Task: estimate the r2SCAN+U result for CuPt$_{3}$O$_{6}$ (copper platinum oxide) [C2/m].
Answer: crystallographic density D$_{x}$ 11.07 g/cm³

Task: estimate the r2SCAN meta-GGA result for Mg$_{2}$TiH$_{6}$ (magnesium titanium hydride) [P-3m1].
Answer: crystallographic density D$_{x}$ 2.16 g/cm³, energy relative to the most stable decomposition products 49 meV/atom, crystal binding energy relative to isolated atoms 2.77 eV atom⁻¹ and DOS at the Fermi level 0.12 per eV per atom

Q: What does r2SCAN meta-GGA give for Ba$_{2}$CaFeMo$_{2}$O$_{9}$ [Pc]?
A: The crystallographic density D$_{x}$ is 6.04 g/cm³, the energy relative to the most stable decomposition products is 83 meV/atom, the crystal binding energy relative to isolated atoms is 5.73 eV atom⁻¹ and the DOS at the Fermi level is 0.15 per eV per atom.

Task: estimate the r2SCAN+rVV10 result for Tl$_{4}$In$_{8}$Sn$_{3}$Te$_{19}$ (thallium indium tin telluride) [C2].
Answer: crystallographic density D$_{x}$ 6.07 g/cm³, energy relative to the most stable decomposition products 61 meV/atom and crystal binding energy relative to isolated atoms 2.94 eV atom⁻¹

Task: estimate the r2SCAN meta-GGA result for Fe3Co3Rh2 [P4/mmm].
Answer: crystallographic density D$_{x}$ 9.28 g/cm³, energy relative to the most stable decomposition products 23 meV/atom, crystal binding energy relative to isolated atoms 5.03 eV atom⁻¹ and DOS at the Fermi level 0.56 per eV per atom

Task: estimate the r2SCAN+U+rVV10 result for BeMoOF4 [P4/n].
Answer: crystallographic density D$_{x}$ 4.11 g/cm³

Task: estimate the r2SCAN meta-GGA result for Ti$_{5}$Ga$_{2}$C$_{3}$ (titanium gallium carbide) [R-3m].
Answer: crystallographic density D$_{x}$ 5.32 g/cm³, energy relative to the most stable decomposition products 0 meV/atom, crystal binding energy relative to isolated atoms 6.09 eV atom⁻¹ and DOS at the Fermi level 0.29 per eV per atom

Task: estimate the r2SCAN meta-GGA result for Tb2Fe17C [C2/m].
Answer: crystallographic density D$_{x}$ 8.00 g/cm³, energy relative to the most stable decomposition products 41 meV/atom and DOS at the Fermi level 0.42 per eV per atom